Relaxed structures from a DFT study of these cases:
- the reaction La* + Cl* + H(Me2amd)(g) → La(Me2amd)* + HCl(g) (Me2amd = N,N'-dimethylacetamidinate) at a top La atom (originally bonded to 8 Cl) on LaCl3(10-10)
- the reaction La(Me2amd)* + 2 Cl* → La vacancy + LaCl2(Me2amd)(g) (Me2amd = N,N'-dimethylacetamidinate) at a top La atom (originally bonded to 8 Cl) on LaCl3(10-10)
- the reaction La* + 3 Cl* → La vacancy + LaCl3(g) at a top La atom (originally bonded to 8 Cl) on LaCl3(10-10)
- the reaction La* + 3 Cl* + H(Me2amd)(g) → La vacancy + LaCl2(Me2amd)(g) + HCl(g) (Me2amd = N,N'-dimethylacetamidinate) at a top La atom (originally bonded to 8 Cl) on LaCl3(10-10)
- the etch reaction LaCl3(s) + H(Me2amd)(g) → LaCl2(Me2amd)(g) + HCl(g) (Me2amd = N,N'-dimethylacetamidinate) of bulk LaCl3 (P63/m)
- a top La atom (originally bonded to 8 Cl) carrying 1 Me2amd (the surface has 1 Cl fewer; Me2amd = N,N'-dimethylacetamidinate) on LaCl3(10-10)

They can include metastable forms and reference structures, such as a clean host or a free molecule. Learned potentials proposed many of the starting structures, and made any amorphous part.

A slab (C4Cl71H9La24N2), relaxed in r2SCAN+rVV10 with the first 24 atoms held:
110
Lattice="14.9225 0 0 7.4612 13.1115 0 0 0 32.5" pbc="T T F"
Cl 4.605 1.092 6.001
Cl 12.065 1.092 6
Cl 4.604 5.463 6
Cl 12.065 5.463 6
Cl 12.065 9.834 6
Cl 19.526 9.833 6.001
Cl 1.692 1.092 7.381
Cl 9.152 1.092 7.381
Cl 9.153 5.463 7.381
Cl 16.614 5.463 7.381
Cl 9.153 9.833 7.381
Cl 16.614 9.833 7.381
La 3.735 3.277 7.649
La 11.196 3.277 7.649
La 11.196 7.648 7.649
La 18.657 7.647 7.649
La 11.196 12.018 7.649
La 18.657 12.018 7.649
Cl 6.613 3.278 7.957
Cl 14.074 3.277 7.956
Cl 6.613 7.648 7.957
Cl 14.074 7.648 7.956
Cl 14.074 12.018 7.957
Cl 21.535 12.018 7.956
Cl 4.499 1.09 9.484
Cl 11.958 1.092 9.481
Cl 4.498 5.461 9.485
Cl 11.957 5.462 9.484
Cl 11.959 9.837 9.484
Cl 19.421 9.834 9.484
La 7.431 1.087 9.774
La 14.889 1.089 9.772
La 7.429 5.461 9.765
La 14.887 5.464 9.764
La 7.427 9.838 9.771
La 14.889 9.838 9.772
Cl 1.933 3.275 9.97
Cl 9.395 3.272 9.97
Cl 9.395 7.65 9.969
Cl 16.857 7.65 9.968
Cl 9.396 12.02 9.97
Cl 16.86 12.02 9.973
Cl 6.283 3.266 11.383
Cl 13.739 3.271 11.378
Cl 6.285 7.648 11.376
Cl 13.744 7.656 11.374
Cl 13.758 12.023 11.399
Cl 21.204 12.025 11.391
Cl 1.164 1.084 12.48
Cl 8.641 1.091 12.493
Cl 8.635 5.455 12.457
Cl 16.096 5.466 12.455
Cl 8.634 9.844 12.473
Cl 16.086 9.834 12.475
Cl 12.965 5.484 13.846
Cl 5.527 1.08 13.907
Cl 12.986 1.101 13.947
Cl 5.52 5.457 13.864
Cl 12.975 9.839 13.897
Cl 20.446 9.83 13.876
La 7.485 3.27 14.07
La 14.946 3.29 14.06
La 14.94 7.647 14.074
La 7.491 7.657 14.061
La 7.466 12.022 14.109
La 14.971 12.015 14.121
Cl 2.959 3.262 14.369
Cl 10.4 3.277 14.437
Cl 10.42 7.636 14.392
Cl 17.881 7.649 14.354
Cl 10.405 12.012 14.393
Cl 17.863 11.997 14.415
Cl 8.3 5.483 15.85
Cl 0.828 1.104 15.925
Cl 15.787 5.481 15.874
Cl 8.312 9.809 15.909
Cl 15.741 9.797 15.91
Cl 8.299 1.121 15.964
La 3.703 1.081 16.207
La 11.201 5.392 16.222
La 3.722 5.469 16.178
La 11.178 9.804 16.208
La 18.632 9.824 16.205
La 11.209 1.119 16.359
Cl 13.281 3.43 16.422
Cl 5.762 3.29 16.479
Cl 5.767 7.634 16.462
Cl 13.212 7.616 16.478
Cl 13.213 12.008 16.495
Cl 20.699 11.952 16.504
H 8.469 3.492 17.646
Cl 2.852 3.276 17.861
N 10.551 3.252 17.867
Cl 10.323 7.581 17.898
Cl 17.782 7.613 17.864
Cl 17.75 11.892 17.911
Cl 10.301 12.001 17.87
C 9.243 3.721 18.375
N 12.103 1.726 18.534
H 9.205 4.803 18.565
C 11.353 2.743 18.857
H 13.463 0.246 19.052
H 8.96 3.219 19.303
C 13.103 1.198 19.44
H 13.962 1.875 19.511
C 11.378 3.34 20.237
H 10.841 4.284 20.28
H 12.707 1.03 20.445
H 12.414 3.508 20.535
H 10.943 2.657 20.972

A slab (C4Cl71H9La24N2), relaxed in r2SCAN+rVV10 with the first 24 atoms held:
110
Lattice="14.9225 0 0 7.4612 13.1115 0 0 0 32.5" pbc="T T F"
Cl 4.605 1.092 6.001
Cl 12.065 1.092 6
Cl 4.604 5.463 6
Cl 12.065 5.463 6
Cl 12.065 9.834 6
Cl 19.526 9.833 6.001
Cl 1.692 1.092 7.381
Cl 9.152 1.092 7.381
Cl 9.153 5.463 7.381
Cl 16.614 5.463 7.381
Cl 9.153 9.833 7.381
Cl 16.614 9.833 7.381
La 3.735 3.277 7.649
La 11.196 3.277 7.649
La 11.196 7.648 7.649
La 18.657 7.647 7.649
La 11.196 12.018 7.649
La 18.657 12.018 7.649
Cl 6.613 3.278 7.957
Cl 14.074 3.277 7.956
Cl 6.613 7.648 7.957
Cl 14.074 7.648 7.956
Cl 14.074 12.018 7.957
Cl 21.535 12.018 7.956
Cl 4.501 1.095 9.485
Cl 11.954 1.093 9.479
Cl 4.501 5.462 9.484
Cl 11.957 5.464 9.481
Cl 11.959 9.836 9.485
Cl 19.419 9.826 9.487
La 7.434 1.099 9.771
La 14.883 1.093 9.769
La 7.435 5.462 9.775
La 14.886 5.457 9.769
La 7.426 9.833 9.771
La 14.89 9.832 9.763
Cl 1.931 3.276 9.97
Cl 9.401 3.282 9.97
Cl 9.399 7.647 9.975
Cl 16.854 7.641 9.969
Cl 9.392 12.022 9.971
Cl 16.859 12.02 9.969
Cl 6.299 3.286 11.39
Cl 13.724 3.275 11.381
Cl 6.302 7.63 11.395
Cl 13.737 7.644 11.376
Cl 13.757 12.03 11.375
Cl 21.189 12.022 11.374
Cl 1.141 1.102 12.47
Cl 8.653 1.113 12.48
Cl 8.661 5.447 12.505
Cl 16.066 5.443 12.472
Cl 8.611 9.848 12.466
Cl 16.103 9.824 12.455
Cl 12.982 9.854 13.842
Cl 5.524 1.107 13.872
Cl 12.941 1.082 13.91
Cl 5.541 5.455 13.905
Cl 12.966 5.46 13.907
Cl 20.432 9.811 13.862
La 7.498 3.285 14.105
La 14.893 3.257 14.098
La 7.509 7.649 14.103
La 14.936 7.642 14.062
La 7.443 12.033 14.077
La 14.957 12.01 14.061
Cl 17.868 7.602 14.347
Cl 10.399 12.052 14.335
Cl 2.933 3.283 14.365
Cl 10.405 7.701 14.364
Cl 17.865 12.009 14.417
Cl 10.391 3.272 14.592
Cl 0.831 1.087 15.899
Cl 8.269 1.064 15.878
Cl 15.724 5.453 15.91
Cl 15.761 9.811 15.87
Cl 8.273 9.872 15.883
Cl 8.329 5.465 15.98
La 3.707 1.102 16.174
La 3.695 5.447 16.195
La 18.646 9.784 16.169
La 11.158 9.892 16.157
La 11.232 5.538 16.303
La 11.147 1.06 16.366
Cl 13.192 3.193 16.503
Cl 5.757 3.273 16.495
Cl 5.759 7.63 16.48
Cl 13.222 7.741 16.456
Cl 13.219 12.027 16.458
Cl 20.674 11.995 16.491
Cl 17.754 7.604 17.85
Cl 10.305 12.066 17.848
Cl 2.834 3.272 17.861
Cl 10.266 7.836 17.865
Cl 17.799 11.801 17.928
H 8.795 0.958 18.335
N 10.324 2.407 18.32
N 11.346 4.475 18.453
H 12.586 6.168 18.564
C 9.333 1.585 19.04
C 10.851 3.401 19.048
C 12.211 5.365 19.213
H 8.586 2.217 19.53
H 13.098 4.849 19.593
H 9.775 0.916 19.783
H 11.698 5.868 20.037
C 10.902 3.334 20.553
H 10.56 2.384 20.948
H 11.927 3.496 20.888
H 10.298 4.133 20.99

A slab (C4Cl71H9La24N2), relaxed in r2SCAN+rVV10 with the first 24 atoms held:
110
Lattice="14.9225 0 0 7.4612 13.1115 0 0 0 32.5" pbc="T T F"
Cl 4.605 1.092 6.001
Cl 12.065 1.092 6
Cl 4.604 5.463 6
Cl 12.065 5.463 6
Cl 12.065 9.834 6
Cl 19.526 9.833 6.001
Cl 1.692 1.092 7.381
Cl 9.152 1.092 7.381
Cl 9.153 5.463 7.381
Cl 16.614 5.463 7.381
Cl 9.153 9.833 7.381
Cl 16.614 9.833 7.381
La 3.735 3.277 7.649
La 11.196 3.277 7.649
La 11.196 7.648 7.649
La 18.657 7.647 7.649
La 11.196 12.018 7.649
La 18.657 12.018 7.649
Cl 6.613 3.278 7.957
Cl 14.074 3.277 7.956
Cl 6.613 7.648 7.957
Cl 14.074 7.648 7.956
Cl 14.074 12.018 7.957
Cl 21.535 12.018 7.956
Cl 4.501 1.095 9.485
Cl 11.954 1.093 9.479
Cl 4.501 5.462 9.484
Cl 11.957 5.464 9.481
Cl 11.959 9.836 9.485
Cl 19.419 9.827 9.487
La 7.434 1.099 9.771
La 14.883 1.094 9.769
La 7.435 5.462 9.775
La 14.886 5.457 9.77
La 7.425 9.833 9.771
La 14.89 9.832 9.763
Cl 1.931 3.276 9.97
Cl 9.401 3.282 9.97
Cl 9.399 7.647 9.975
Cl 16.854 7.641 9.969
Cl 9.392 12.022 9.971
Cl 16.859 12.02 9.969
Cl 6.298 3.286 11.39
Cl 13.724 3.275 11.381
Cl 6.301 7.631 11.395
Cl 13.737 7.645 11.376
Cl 13.756 12.03 11.375
Cl 21.188 12.023 11.374
Cl 1.141 1.102 12.47
Cl 8.653 1.113 12.478
Cl 8.661 5.447 12.504
Cl 16.066 5.444 12.472
Cl 8.611 9.848 12.466
Cl 16.103 9.824 12.455
Cl 12.982 9.855 13.842
Cl 5.523 1.108 13.872
Cl 12.941 1.083 13.911
Cl 5.541 5.455 13.905
Cl 12.967 5.46 13.905
Cl 20.432 9.812 13.862
La 7.498 3.285 14.104
La 14.893 3.258 14.099
La 7.509 7.649 14.103
La 14.936 7.643 14.062
La 7.443 12.033 14.077
La 14.957 12.011 14.061
Cl 17.868 7.603 14.347
Cl 10.399 12.053 14.334
Cl 2.933 3.284 14.366
Cl 10.406 7.701 14.362
Cl 17.865 12.011 14.417
Cl 10.39 3.271 14.594
Cl 0.831 1.087 15.899
Cl 8.267 1.064 15.878
Cl 15.723 5.454 15.911
Cl 15.761 9.812 15.87
Cl 8.272 9.872 15.883
Cl 8.328 5.467 15.979
La 3.706 1.102 16.174
La 3.695 5.448 16.195
La 18.646 9.785 16.169
La 11.157 9.892 16.156
La 11.233 5.54 16.301
La 11.145 1.059 16.366
Cl 13.193 3.193 16.502
Cl 5.757 3.274 16.495
Cl 5.759 7.631 16.48
Cl 13.222 7.741 16.456
Cl 13.218 12.027 16.457
Cl 20.673 11.994 16.491
Cl 17.754 7.606 17.85
Cl 10.304 12.066 17.848
Cl 2.833 3.273 17.861
Cl 10.263 7.838 17.862
Cl 17.797 11.804 17.927
H 8.782 0.948 18.342
N 10.307 2.4 18.324
N 11.329 4.468 18.444
H 12.583 6.153 18.543
C 9.317 1.579 19.046
C 10.827 3.402 19.045
C 12.193 5.363 19.199
H 8.569 2.209 19.535
H 13.073 4.846 19.594
H 9.762 0.913 19.79
H 11.676 5.884 20.009
C 10.855 3.355 20.552
H 11.87 3.547 20.903
H 10.529 2.404 20.955
H 10.224 4.145 20.966

A molecule (C4Cl2H9LaN2), relaxed in r2SCAN+rVV10:
18
C4Cl2H9LaN2
La 0.851 2.291 0.826
Cl 2.576 2.387 2.807
Cl -0.031 4.467 -0.355
N -0.703 0.446 0.881
C -1.898 -0.094 1.49
C -0.08 -0.232 -0.09
C -0.601 -1.56 -0.558
N 1.014 0.344 -0.594
C 1.783 -0.293 -1.642
H -2.229 0.577 2.282
H -2.725 -0.192 0.778
H -1.73 -1.077 1.944
H -1.652 -1.472 -0.837
H -0.044 -1.95 -1.403
H -0.552 -2.284 0.258
H 1.209 -0.423 -2.565
H 2.64 0.336 -1.882
H 2.174 -1.271 -1.341
